DFT results

ruthenium (0001) bearing a complete H adlayer in the fcc positions, Si atom (in C7H20NSi, which has no bond to the surface; bonded to 3 C and N) of reacted SiMe3(NEt2) (turned into C7H20NSi (with H from the slab, with no bond to the surface)), θ = 0.99 nm⁻² by r2SCAN on r2SCAN+rVV10 geometries (remark: other products may be lower) -> ground-state Bader charge of Si 2.82 e
Hf0.5Zr0.5O2 (polar orthorhombic Pca2₁) doped with Er on 6.25% of the cation sublattice and charge-balanced by vacancies on 1.56% of O sites, Hf15Zr15Er2O63 SQS (one configuration), (111) film, in-plane strain 0% biaxial, single domain, long axis labelled 1, polarization axis labelled 3 with its sense taken from the fluorite parent by PBEsol (remark: not checked against measurements) -> elastic stiffness C44 80 GPa, elastic stiffness C55 77 GPa, elastic stiffness C66 112 GPa
2H-MoS2 (space group P63/mmc), C on S's site next to C on S's site, 2H polytype, at the measured lattice, charge -2, atom: Mo with 2 C at 2.03 Å and 4 S at 2.39 Å, 2.0 Å from the defect by r2SCAN ΔSCF (remark: such values missed their lab check, which had only other elements) -> Mo 3d BE shift vs. pristine crystal -1.22 eV, initial-state contribution to the Mo 3d core-level shift relative to the perfect crystal -1.28 eV, final-state contribution to the Mo 3d core-level shift relative to the perfect crystal 0.06 eV
α-cristobalite SiO2(101) with 4.9 F per nm², etch step (*O)2SiF2 + HF(g) + HF(g) → (*O)SiF3 + *OH + HF(g) (HF breaking the Si-O back bond, with a second HF as the proton's relay; once the site has reacted with 1 HF), 1.63 nm² cell by transition-state theory on HSE06-D3(BJ)//r2SCAN+rVV10 with a CCSD(T) cluster correction (remark: r2SCAN+rVV10 missed its lab check on barriers) -> common logarithm of the rate coefficient in s⁻¹ for crossing the barrier from the adsorbed state at 25 °C -7.1, common logarithm of the rate coefficient in s⁻¹ for crossing the barrier from the adsorbed state at 250 °C 0.2, common logarithm of the rate coefficient in s⁻¹ for crossing the barrier from the adsorbed state at 600 °C 3.9